Simulation summary

Within r²SCAN+rVV10 with HSE06 band edges, 2H-WSe2 (P63/mmc) is found to have a p type limit above valence band of -2.03 eV and a n type limit below conduction band of -1.04 eV.
Within r²SCAN+rVV10 with HSE06 band edges, molybdenum at the arsenic position in cesium tetrathioarsenate (Cs3AsS4) (Pnma) (in the growth that favours it most) is found to have a formation energy with Fermi level at valence band top (charge +1) of -1.91 eV, a formation energy with Fermi level at valence band top (charge 0) of 0.04 eV and a formation energy with Fermi level at valence band top (charge -1) of 3.00 eV.
Within DFT (r2SCAN), the (1 0 0) surface of yttrium pentaphosphide (YP5) (P21/m) (half a layer of Y termination above 3 P, from the bulk band edges) is found to have an ionization potential of 4.64 eV.
The (201) surface of SrTa2O6 (Pnma) (ending in 2 O over SrO2) was studied in DFT (r2SCAN), where its outer atoms move out from slab middle (O) equals 0.01 Å.